An aluminum substitutional on hafnium complexed with an yttrium substitutional on hafnium in HfZrO4 (hafnium zirconate) (Pc, no. 7) (polar orthorhombic phase, Hf and Zr in alternate (001) planes, charge -2, atom: Al with 6 O at 1.90 to 2.05 Å, part of the defect) was studied in PBEsol ΔSCF on r2SCAN geometries (remark: such values missed their lab check, which had only other elements), where its Al 2p binding energy minus that of aluminum substituting for hafnium in charge state -1 equals -0.23 eV.
Within PBEsol ΔSCF on r2SCAN geometries, an aluminum substitutional on hafnium complexed with a zirconium substitutional on hafnium in monoclinic hafnium dioxide (P21/c, no. 14) (charge -1, atom: Al with 6 O at 1.85 to 2.11 Å, part of the defect) (remark: such values missed their lab check, which had only other elements) is found to have an Al 2p binding energy minus that of aluminum substituting for hafnium in charge state -1 of 0.01 eV.
Substitutional aluminum complexed with lithium at an interstitial site in Ge (germanium) (at the measured lattice, charge 0, atom: Al with 4 Ge at 2.41 to 2.49 Å and 1 Li at 2.55 Å, part of the defect) was studied in PBEsol ΔSCF on r2SCAN geometries (remark: such values missed their lab check, which had only other elements; one k-point can split like atoms by about 0.3 eV), where its Al 2p binding energy minus that of aluminum substituting for germanium in charge state -1 equals 0.35 eV.
Within r2SCAN ΔSCF on HSE06 geometries, an Al atom (bonded to 4 O at 1.76 to 1.81 Å; 2.6 Å from the defect's centre; 3.3 Å into the amorphous Al2O3 from the interface) at an O vacancy (charge +2; 5.2 Å into the amorphous Al2O3 from the interface) in a stack of amorphous Al2O3 film on amorphous SiO2 (remark: atoms' shifts narrowly missed their lab check; one small model of the interface; includes a wider rearrangement of the stack; the frozen core made Al's shifts 12% off in test molecules) is found to have a ΔEB(Al 2p) relative to the same atom in the defect-free system of 0.46 eV.
Ca on Al's site next to a vacancy of O in alpha-Al2O3 (R-3c) (charge +1, atom: Al with 5 O at 1.74 to 1.96 Å, 2.1 Å from the defect) was studied in r2SCAN ΔSCF (remark: such values missed their lab check, which had only other elements), where its ΔBE(Al 2p) vs. defect-free bulk equals 0.77 eV, its initial-state term of ΔEB(Al 2p) (defective minus perfect crystal) equals 0.77 eV and its final-state term of the Al 2p CLS (referenced to the defect-free bulk) equals 0.00 eV.
An Al atom (bonded to 3 O at 1.76 to 1.86 Å and 1 Al at 2.77 Å; 1.5 Å from the defect's centre; 2.0 Å into the amorphous Al2O3 from the interface) at an O vacancy (charge 0; 2.1 Å into the amorphous Al2O3 from the interface) in a stack of amorphous Al2O3 film on amorphous In3GaZn2O8 was studied in r2SCAN ΔSCF on HSE06 geometries (remark: atoms' shifts narrowly missed their lab check; one small model of the interface; the frozen core made Al's shifts 12% off in test molecules), where its ΔEB(Al 2p) relative to the same atom in the defect-free system equals -0.34 eV.
An aluminum substitutional on magnesium complexed with a lithium substitutional on magnesium in MgO (magnesia) (charge 0, atom: Al with 6 O at 1.93 to 2.02 Å, part of the defect) was studied in HSE06 ΔSCF on r2SCAN geometries (remark: such values missed their lab check, which had only other elements), where its Al 2p binding energy minus that of aluminum substituting for magnesium in charge state +1 equals -0.42 eV.
An Al atom (bonded to 6 O at 1.91 to 2.14 Å; 3.5 Å from the defect's centre; 4.6 Å into the amorphous Al2O3 from the other interface) at interstitial H (charge +1; 4.5 Å into the amorphous Al2O3 from the interface) in a stack of amorphous Al2O3 on β-Ga2O3(-201) was studied in r2SCAN ΔSCF on HSE06 geometries (remark: atoms' shifts narrowly missed their lab check; one small model of the interface; the glass has partly ordered; includes a wider rearrangement of the stack; the frozen core made Al's shifts 12% off in test molecules), where its ΔEB(Al 2p) relative to the same atom in the defect-free system equals 0.65 eV.
An Al atom (bonded to 5 O at 1.83 to 1.95 Å and 1 F at 2.10 Å; bonded to the added F; 2.3 Å into the amorphous Al2O3 from the interface) at a Ga dangling bond (backed by two As and one O) with added F (charge 0; at the interface) in a stack of Al2O3 on cation-terminated In0.5Ga0.5As(001) was studied in PBEsol ΔSCF on HSE06 geometries (remark: atoms' shifts narrowly missed their lab check; one small model of the interface; the alloy is an ordered stand-in; the frozen core made Al's shifts 12% off in test molecules), where its Al 2p chemical shift from the average binding energy in the bulk-like region of the amorphous Al2O3 in the absence of the defect equals -0.33 eV, its Al 2p binding energy shift due to initial-state effects, relative to the line averaged over the interior of the amorphous Al2O3 before the defect is introduced equals -0.20 eV and its final-state term in ΔEB(Al 2p), taking the interior mean of the defect-free amorphous Al2O3 as zero equals -0.13 eV.
Within r2SCAN ΔSCF, an Al atom (bonded to 1 O at 1.82 Å and 8 Ti at 2.70 to 3.16 Å; bonded to the added O; in the electrode's outer plane) at interstitial O (1.8 Å into the amorphous HfO2 from the electrode's outer plane) in a stack of amorphous HfO2 between Ti3AlC(001) electrodes (remark: atoms' shifts narrowly missed their lab check; one small model of the interface; the stack's own moments are left out; the frozen core made Al's shifts 12% off in test molecules) is found to have a ΔEB(Al 2p) relative to the same atom in the defect-free system of 0.77 eV.
Within HSE06 ΔSCF, an Al atom (bonded to 4 O at 1.69 to 1.95 Å; 3.2 Å from the defect's centre; 0.3 Å into the amorphous InGaZn4O7 from the interface) at an O vacancy (charge 0; 1.0 Å into the amorphous InGaZn4O7 from the interface) in a stack of amorphous Al2O3 film on amorphous InGaZn4O7 (remark: atoms' shifts narrowly missed their lab check; one small model of the interface; includes a wider rearrangement of the stack; atoms move off their sites; the frozen core made Al's shifts 12% off in test molecules) is found to have a ΔEB(Al 2p) relative to the same atom in the defect-free system of 0.41 eV.
Within PBEsol ΔSCF on HSE06 geometries, an Al atom (bonded to 4 O at 1.77 to 1.85 Å and 1 Cl at 2.36 Å; bonded to the added Cl; 0.3 Å into the amorphous InGaZnO4 from the interface) at an O vacancy with added 2 Cl (charge 0; 0.4 Å into the amorphous InGaZnO4 from the interface) in a stack of amorphous Al2O3 film on amorphous InGaZnO4 (remark: atoms' shifts narrowly missed their lab check; one small model of the interface; includes a wider rearrangement of the stack; the frozen core made Al's shifts 12% off in test molecules) is found to have a ΔEB(Al 2p) relative to the same atom in the defect-free system of 0.15 eV, an initial-state contribution to the Al 2p core-level shift relative to the same atom without the defect of 0.23 eV and a final-state term of ΔEB(Al 2p) relative to the same atom in the defect-free model of -0.08 eV.
An Al atom (bonded to 4 N at 1.80 to 1.95 Å; 3.7 Å from the defect's centre; 1.4 Å into the Al0.25Ga0.75N from the interface at the N face (000-1) of Al0.25Ga0.75N) at interstitial H (charge -1; 4.6 Å into the Al0.25Ga0.75N from the interface at the N face (000-1) of Al0.25Ga0.75N) in a stack of Si3N4/Al0.25Ga0.75N stack with interfaces on the polar Al0.25Ga0.75N faces was studied in r2SCAN ΔSCF on HSE06 geometries (remark: atoms' shifts narrowly missed their lab check; one small model of the interface; the frozen core made Al's shifts 12% off in test molecules), where its Al 2p core-level shift relative to the mean binding energy inside defect-free Al0.25Ga0.75N equals -0.60 eV.